Simulation summary

formula & symmetry & system & functional & remark & computed VBM–CBM gap [eV] & observed \\
\hline
AlCuMg2Se4 & #121 & - & vdW-DF & - & 1.3 & - \\
CH3Cl & #36 & - & vdW-DF3-opt2 & - & 5.4 & - \\
CuYBaTe2Se & #36 & - & DFT-HSE06 & - & 1.4 & - \\
Ni2MoW5 & #115 & - & OFR2 & - & 0.0 & - \\
Cu2Ag7 & #139 & - & DFT (LDA) & - & 0.0 & - \\
La3MgN & #47 & (010) biaxial strain, ε_∥ = -3%, ε_⊥ = 0 & DFT-PBEsol & - & 0.0 & - \\
Ni12MnFe3 & #123 & - & r²SCAN+rVV10 & - & 0.0 & - \\
Sr2SeI2 & #166 & constrained to the Sr2TeI2 lattice & mBJ & - & 4.0 & - \\
cubic ZrO2 & Fm-3m & - & HSE06@PBE & - & 5.4 & band gap 5.8 eV (cubic fluorite, indirect) \\
NpAu2Ge2 & I4/mmm & +0.75% uniaxial strain along [100] & DFT-HSE06 & not the ground state & 0.0 & - \\
CH3SiNO & #62 & external pressure of 2 GPa & GW (G₀W₀@HSE06) & - & 9.0 & - \\
Mo3Ta5N8 & #38 & - & DFT-HSE06 & - & 0.0 & - \\